Q: What does ωB97M-V//ωB97X-D3(BJ) give for gaseous TiO (name: titanium monoxide)?
A: The adiabatic ionization energy is 6.77 eV.

Task: estimate the CCSD(T)//ωB97X-D3(BJ) result for gaseous Cp (name: cyclopentadienyl radical).
Answer: adiabatic ionization energy 8.39 eV and adiabatic electron affinity 1.81 eV

Task: estimate the r2SCAN-D4//ωB97X-D3(BJ) result for gaseous IrOI2 (name: diiodooxoiridium) (remark: not checked against measurements; a ground state's spin is unsure).
Answer: adiabatic ionization energy 8.57 eV

Task: estimate the ωB97M-V//ωB97X-D3(BJ) result for gaseous CoCl(NMe3) (name: chloro(trimethylamine)cobalt) (remark: not checked against measurements).
Answer: adiabatic ionization energy 7.02 eV

Task: estimate the B2GP-PLYP-D3(BJ)//ωB97X-D3(BJ) result for gaseous In(MeCp) (name: (methylcyclopentadienyl)indium) (remark: not checked against measurements; a structure keeps a stray imaginary mode).
Answer: adiabatic ionization energy 7.48 eV

Task: estimate the ωB97M-V//ωB97X-D3(BJ) result for gaseous (CH3)3CNCHCHN (remark: not checked against measurements).
Answer: adiabatic ionization energy (the cation is in loosely held pieces) 5.90 eV

Task: estimate the CCSD(T)//ωB97X-D3(BJ) result for gaseous SF2Br (name: bromodifluorosulfur).
Answer: adiabatic ionization energy 7.97 eV

Q: What does ωB97M-V//ωB97X-D3(BJ) give for gaseous NiBr (name: nickel monobromide) (remark: not checked against measurements; a ground state's spin is unsure)?
A: The adiabatic ionization energy is 9.01 eV.

Task: estimate the ωB97M-V//ωB97X-D3(BJ) result for gaseous PMe(NEt2) (name: (diethylamido)(methyl)phosphorus) (remark: not checked against measurements).
Answer: adiabatic ionization energy 5.98 eV

Task: estimate the B2GP-PLYP-D3(BJ)//ωB97X-D3(BJ) result for gaseous SnS2 (name: tin disulfide) (remark: not checked against measurements).
Answer: adiabatic ionization energy 9.58 eV, vertical electron affinity 1.03 eV, adiabatic electron affinity 2.26 eV and anion vertical detachment energy 2.91 eV

Task: estimate the ωB97M-V//ωB97X-D3(BJ) result for gaseous TiCl3(OEt) (name: trichloro(ethoxo)titanium) (remark: not checked against measurements; the ion is at best metastable).
Answer: adiabatic ionization energy 10.36 eV

Task: estimate the PBE0-D3(BJ)//ωB97X-D3(BJ) result for gaseous Cu(NMe2)2 (name: bis(dimethylamido)copper) (remark: not checked against measurements; the double hybrid and the other functionals disagree; a ground state's spin is unsure).
Answer: adiabatic ionization energy 6.45 eV